DFT results

With HSE06-D3(BJ)//r2SCAN+rVV10, we obtain for the reaction O-Si(SiCl3)Cl2* + NH3 → O-SiCl2(NH2)* + SiHCl3 (co-reactant's ligand exchange; following O-H* + Si2Cl6 → O-Si(SiCl3)Cl2* + HCl; the grafted Si is bonded to one O of the surface; SiCl3 = trichlorosilyl) on hydroxylated α-cristobalite SiO2(101) (single silanols, 4.9 OH/nm²) (1.63 nm² cell) (remark: not checked against measurements) a reactant adsorption energy (negative if bound) of -0.65 eV, an overall reaction energy ΔE (isolated reactants → isolated products) of -0.37 eV, a net energy change from isolated reactants to isolated products at the most favorable site examined of -0.68 eV, an energy of reaction with all products still adsorbed, relative to the isolated reactants of -0.95 eV and an energy of desorption of the volatile reaction product of 0.58 eV.
Calculations on the reaction O-H* + Sn(NMe2)4 → O-Sn(NMe2)3* + HNMe2 (first ligand exchange) on Si(100)-(2×1), with one OH and one H on each dimer, and every OH on the same side of the row (1.18 nm² cell) with ωB97M-V//r2SCAN+rVV10 (remark: not checked against measurements) yield an adsorption energy before reaction (negative if bound) of -1.21 eV, a reaction energy ΔE, separated reactants → separated products of -1.30 eV, an E(adsorbed products) − E(separated reactants), before desorption of -1.86 eV and a desorption energy of the volatile product of 0.56 eV.